Computed values

Task: estimate the r²SCAN+rVV10 result for the band of the bend of SiH bonded to three Si (mixed with the wag of PH2 bonded to Si; 7 modes per cell) at the reacting site after the step PH3(g) → PH2* + H* (at two bonded surface atoms (bare Si and bare Si)) on H-terminated Si(110) (apart from the reaction site) (cell area 1.3 nm²) (remark: the product may have lower forms).
Answer: harmonic frequency ω of the band's lowest-frequency mode 608 1/cm, maximum harmonic wavenumber among the band's modes 655 1/cm, harmonic wavenumber ν̃ probed by a surface-normal electric field 626 1/cm and ν̃_harm for in-plane polarised light 632 1/cm